Simulation summary

formula & space group & system & theory & electronic DOS in a window of about ±0.4 eV centered on the Fermi energy [states/eV per atom] \\
\hline
rhombohedral N$_8$Sc$_5$Ti$_3$ & R$\bar{3}$m, No. 166 & neutral N vacancy defect (Vac$_\text{N}$) (next to 3 Sc and 3 Ti), simulation box of 32 atoms & HSE06 hybrid DFT & 0.222 \\
Ba2Au5As3 & P-4m2 & - & MS0 & 0.288 \\